| formula | space group | system | method | result |
|---|---|---|---|---|
| LiCo3O6 | C2/m, No. 12 | ε_biax = +2% in the (001) plane, all other strains zero | DFT (PBEsol) | mean NN distance 1.902 Å; shortest Li–X distance (X in the first shell) 2.179 Å; maximum distance from Li to its first-shell neighbors 2.207 Å |
| SnHgSeTe | - | sheet, +2.25% biaxial strain in its plane | DFT (PBEsol) | mean NN distance 2.776 Å; geometric thickness (center to center of the outermost atoms) 4.850 Å; shortest Te–X distance (X in the first shell) 2.730 Å; maximum distance from Te to its first-shell neighbors 2.730 Å |
| chalcopyrite beryllium silicon nitride | - | +2.4% strain along [001], no Poisson relaxation | DFT (PBE) | mean NN distance 1.773 Å; shortest Be–X distance (X in the first shell) 1.794 Å; maximum distance from Be to its first-shell neighbors 1.794 Å |
| PbSrZr2O6 | Amm2, No. 38 | lattice fixed to that of BaSrZr2O6 | DFT (PBE) | mean NN distance 2.148 Å; Pb-site bond length averaged over the 12 nearest neighbours 3.019 Å |
| TaB | Fm-3m | on the lattice of TaC | DFT (PBE) | mean NN distance 2.239 Å; B-site bond length averaged over the 6 nearest neighbours 2.239 Å |
| Sn2GeSe6 | C2/m, No. 12 | ε_biax = +2.4% in the (001) plane, all other strains zero | PBE+D3(BJ) | mean NN distance 2.660 Å; shortest Ge–X distance (X in the first shell) 2.585 Å; maximum distance from Ge to its first-shell neighbors 2.654 Å |
| titanium dioxide-II | Pbcn, No. 60 | ε_biax = +2.4% in the (010) plane, all other strains zero | DFT (PBEsol) | mean NN distance 1.896 Å; shortest Ti–X distance (X in the first shell) 1.896 Å; maximum distance from Ti to its first-shell neighbors 2.113 Å |
| ordered Ba0.5Sr0.5ZrO3 | Imm2, No. 44 | +2.4% strain along [001], no Poisson relaxation | DFT (PBE) | mean NN distance 2.236 Å; shortest Ba–X distance (X in the first shell) 2.732 Å; maximum distance from Ba to its first-shell neighbors 3.345 Å |
| Pt3Zn3Ge2 | R3m, No. 160 | lattice fixed to that of Pt3Zn3Sn2 | DFT (PBEsol) | mean NN distance 2.536 Å; first-shell ⟨d⟩ at the Ge site 2.901 Å |
| cubic strontium titanate | - | lattice fixed to that of CaTiO3 | DFT (r2SCAN) | mean NN distance 2.086 Å; Sr-site bond length averaged over the 12 nearest neighbours 2.724 Å |
| InC | P6_3mc, No. 186 | lattice fixed to that of InN | DFT (r2SCAN) | mean NN distance 2.156 Å; C-site bond length averaged over the 4 nearest neighbours 2.166 Å |
| ordered Mg0.25Zn0.75O | P3m1, No. 156 | ε_biax = +3% in the (0001) plane, all other strains zero | DFT (PBE) | mean NN distance 2.040 Å; shortest O–X distance (X in the first shell) 2.033 Å; maximum distance from O to its first-shell neighbors 2.053 Å |
| Cd2SSe | P3m1 | -3.6% biaxial strain in the (0001) plane, other dimensions held | DFT (PBE) | mean NN distance 2.540 Å; shortest Cd–X distance (X in the first shell) 2.514 Å; maximum distance from Cd to its first-shell neighbors 2.626 Å |
| BiTaSe4 | P-6m2, No. 187 | ε_biax = +1.5% in the (0001) plane, all other strains zero | PBE+D3(BJ) | mean NN distance 2.762 Å; shortest Bi–X distance (X in the first shell) 2.881 Å; maximum distance from Bi to its first-shell neighbors 2.881 Å |
| TiSSe | P3m1 | on the lattice of ZrSSe | PBE+D3(BJ) | mean NN distance 2.514 Å; Ti-site bond length averaged over the 6 nearest neighbours 2.543 Å |
| CsH2PO4 | P21/m | +1.12% shear strain between [001] and [010] | DFT (PBEsol) | mean NN distance 1.470 Å; shortest P–X distance (X in the first shell) 1.517 Å; maximum distance from P to its first-shell neighbors 1.575 Å |
| copper aluminum ditelluride (CuAlTe2) | - | 2D form, uniaxially strained in-plane by +6%, normal to a shortest lattice vector, remaining dimensions unchanged | DFT (PBEsol) | mean NN distance 2.646 Å; geometric thickness (center to center of the outermost atoms) 3.337 Å; shortest Al–X distance (X in the first shell) 2.646 Å; maximum distance from Al to its first-shell neighbors 2.948 Å |
| HfVSiGe | Pmm2, No. 25 | lattice fixed to that of TiVSiGe | DFT (PBEsol) | mean NN distance 2.549 Å; Hf-site bond length averaged over the 12 nearest neighbours 2.797 Å |
| SnSSe | - | 2D form, in-plane uniaxial ε = -0.75%, ⊥ shortest lattice translation | DFT (PBE) | mean NN distance 2.643 Å; geometric thickness (center to center of the outermost atoms) 3.078 Å; shortest S–X distance (X in the first shell) 2.612 Å; maximum distance from S to its first-shell neighbors 2.625 Å; in-plane transverse strain 0.193 % |
| SRO (SrRuO3) | Imma, No. 74 | ε_biax = +1.5% in the (001) plane, all other strains zero | DFT (PBE) | mean NN distance 2.119 Å; shortest Ru–X distance (X in the first shell) 2.021 Å; maximum distance from Ru to its first-shell neighbors 2.032 Å |
| WMo2Re2S10 | - | 2D form, +1.2% in-plane biaxial strain | DFT (PBE) | mean NN distance 2.399 Å; geometric thickness (center to center of the outermost atoms) 3.184 Å; shortest Re–X distance (X in the first shell) 2.363 Å; maximum distance from Re to its first-shell neighbors 2.489 Å |
| WReSe4 | - | 2D form | DFT (PBE) | mean NN distance 2.527 Å; geometric thickness (center to center of the outermost atoms) 3.605 Å; a-axis lattice constant 3.247 Å; unit-cell parameter b 5.792 Å; W-site bond length averaged over the 6 nearest neighbours 2.570 Å |
| BiSbSe3 | R3m, No. 160 | ε_biax = +1% in the (0001) plane, all other strains zero | PBE+D3(BJ) | mean NN distance 2.876 Å; shortest Bi–X distance (X in the first shell) 2.867 Å; maximum distance from Bi to its first-shell neighbors 3.069 Å |
| Lu2ScAlO6 | R-3, No. 148 | sheared by +0.75% between the [1-100] and [0001] axes | DFT (PBEsol) | mean NN distance 1.979 Å; shortest O–X distance (X in the first shell) 1.904 Å; maximum distance from O to its first-shell neighbors 2.396 Å |